Calculated properties

compound  symmetry  system  theory  average κ_lat (r2SCAN+vdW, 300 K) [W m⁻¹ K⁻¹]  lowest directional κL at room temperature (r2SCAN, phonon BTE) [W m⁻¹ K⁻¹]  ratio of largest to smallest principal lattice thermal conductivity at room temperature from the phonon Boltzmann equation at the r²SCAN level  mean ratio of phonon line width to phonon frequency at room temperature (DFT-BTE, r2SCAN) [%]  fractional contribution of intermode tunnelling to κph at room temperature from the phonon Boltzmann equation in r2SCAN [%]
KLaSe2  R-3m  temperature: 300  Boltzmann equation in r2SCAN+rVV10  4.50  2.11  2.72  1.1  2
Na3NXe  Pm-3m, no. 221  temperature: 300  Boltzmann equation in r2SCAN+rVV10  1.67  1.67  1.00  4.5  10